According to PBEsol, HgMgS4Te4Zn6 [Pm, No. 6] has a ΔEf of -0.51 eV per atom. At the HSE06 level, AlAuTa2 [P4/mmm, No. 123] (remark: doubtful: it includes the strain energy of another functional's geometry) shows a ΔEf of -0.21 eV per atom. According to r2SCAN, Ca4Cd3Ge4Hg [I-42m, No. 121] has a ΔEf of -0.49 eV per atom. At the HSE06 level, IrRh5Sn8 [P-1, No. 2] shows a ΔEf of -0.52 eV per atom. At the r2SCAN+D3(BJ)+SOC level, RhS3Sb [P21/m, No. 11] shows a ΔEf of -0.47 eV per atom. According to r2SCAN+SOC, Ag4AuCuN2Te8 [P-4, No. 81] has a ΔEf of 0.33 eV per atom. According to r2SCAN+SOC, AuBi [Fm-3m, No. 225] has a ΔEf of 0.08 eV per atom. At the r2SCAN level, InSb2Se [R3m, No. 160] (remark: doubtful: it includes the strain energy of another functional's geometry) shows a ΔEf of -0.24 eV per atom. At the SevenNet-l3i5 (machine-learned potential) level, GeIrTi [Pnma, No. 62] shows a ΔEf of -0.74 eV per atom. At the SG4 level, Ge2Hf2Ti [P4/mbm, No. 127] (remark: doubtful: it includes the strain energy of another functional's geometry) shows a ΔEf of -0.81 eV per atom. According to PBEsol, InGaNAs [P3m1] has a ΔEf of -0.11 eV per atom. At the TM level, MgPdZnZr [F-43m, No. 216] (remark: doubtful: it includes the strain energy of another functional's geometry) shows a ΔEf of -0.45 eV per atom. According to PBEsol, LaIr2 [Fd-3m] has a ΔEf of -0.68 eV per atom. At the PBEsol level, AlN3Y2 [C2/m, No. 12] shows a ΔEf of -1.46 eV per atom. According to PET-OMat-S (machine-learned potential), AuIn3 [Pmmn, No. 59] (remark: doubtful: it relaxed to a cell whose proportions differ from the given one's by over 8%) has a ΔEf of -0.12 eV per atom. At the r2SCAN level, YFeCrSi2 [I-4m2] (remark: doubtful) shows a ΔEf of -0.54 eV per atom. According to BEEF-vdW, PtSr2Zn [P21/m, No. 11] (remark: doubtful: it includes the strain energy of another functional's geometry) has a ΔEf of -0.62 eV per atom. According to MACE-MPA-0 (machine-learned potential), Ta8Se3S [I4mm] (remark: doubtful: it includes the strain energy of another functional's geometry) has a ΔEf of -0.48 eV per atom. At the r2SCAN level, TiTa2Si2 [P4/mbm] shows a ΔEf of -0.73 eV per atom. At the r2SCAN level, AuCdTi2 [P21/m, No. 11] shows a ΔEf of -0.24 eV per atom. At the r2SCAN-L level, ordered Cs1.5K1.5As [R-3m, No. 166] (remark: doubtful: it includes the strain energy of another functional's geometry) shows a ΔEf of -0.25 eV per atom. At the r2SCAN+rVV10 level, MgHf2Ni4Al [P-3m1] shows a ΔEf of -0.45 eV per atom. At the MACE-MPA-0 (machine-learned potential) level, Y8RuCu2 [C2/m] shows a ΔEf of -0.16 eV per atom. According to PBEsol, ScZrCoSi2 [C2/m] has a ΔEf of -0.96 eV per atom. According to r2SCAN+SOC, CSnY2 [P63/mmc, No. 194] has a ΔEf of -0.72 eV per atom. At the rVV10 level, a two-dimensional crystal of AlInTe3 [R3m, No. 160] (1 layer thick) shows a ΔEf of -0.18 eV per atom. At the HSE06 level, Si5Ta2Zr4 [C2/m, No. 12] shows a ΔEf of -0.46 eV per atom. According to r2SCAN, Au3InNi8Zn4 [Immm, No. 71] has a ΔEf of -0.10 eV per atom. At the rev-vdW-DF2 level, ordered Ga0.5Al0.5Sb [Pca21, No. 29] (remark: doubtful: it includes the strain energy of another functional's geometry) shows a ΔEf of -0.06 eV per atom. According to WC, Ag5As2CuS8 [C2, No. 5] (remark: doubtful: it includes the strain energy of another functional's geometry) has a ΔEf of -0.10 eV per atom. According to r2SCAN+rVV10, Al2Co3Nb [P4/mmm, No. 123] has a ΔEf of -0.37 eV per atom. At the SevenNet-0 (machine-learned potential) level, Ba3CaCo2N2Na2 [Fmmm, No. 69] shows a ΔEf of -0.11 eV per atom.